Computed values

At the r2SCAN level, NdRu2CP (Cmcm) shows a magnetic moment per atom of 0.63 μB per atom.
According to PBEsol, the (100) surface of AmOCl (P4/nmm) (5.9 Å film) has a magnetic moment per atom of 2.00 μB per atom.
According to r2SCAN, Ru3CoV4 (#229) has a magnetic moment per atom of 0.53 μB per atom.
At the r2SCAN level, the Pt2Fe(001) surface (#141) (23.0 Å thin film) shows a magnetic moment per atom of 1.36 μB per atom.
According to LDA, a film with its surfaces parallel to the (0001) planes of Ni2Co (~12 Å thick ({111} of the parent cubic lattice), outermost Ni replaced by Cu) has a magnetic moment per atom of 0.75 μB per atom.
According to r2SCAN+rVV10, Mn2ScYCSi2 (#8) has a magnetic moment per atom of 0.45 μB per atom.
According to PBEsol, V3Sn5Ge (C2) has a magnetic moment per atom of 0.12 μB per atom.
At the HSEsol level, the Pt2FeW(110) surface (#123) (7.7 Å thin film) shows a magnetic moment per atom of 0.88 μB per atom.
At the r2SCAN level, D019 Fe3Ga (P63/mmc) shows a magnetic moment per atom of 1.77 μB per atom.
At the HSE06 level, the AuEuAs(11-20) surface (#194) (6.6 Å thin film) shows a magnetic moment per atom of 2.33 μB per atom.
According to LDA, ZnMn2C (#160) has a magnetic moment per atom of 0.78 μB per atom.
According to PBEsol+SOC, Ni8PtCo2 (#12) has a magnetic moment per atom of 0.79 μB per atom.
At the HSE06 level, a film with its surfaces parallel to the (100) planes of Rh2FeGe (ca. 8 Å thick, in the ordered crystal's own setting, outermost Fe sites occupied by Co) shows a magnetic moment per atom of 0.95 μB per atom.
At the PBEsol level, the NiCo3Ir(11-20) surface (#160) (6.4 Å thin film) shows a magnetic moment per atom of 1.22 μB per atom.
At the rVV10 level, an ultrathin sheet of PdCr2Te6 (#162) (thickness 1 layer) shows a magnetic moment per atom of 0.57 μB per atom.
According to vdW-DF2, Re2VO8 (#164) has a magnetic moment per atom of 0.25 μB per atom.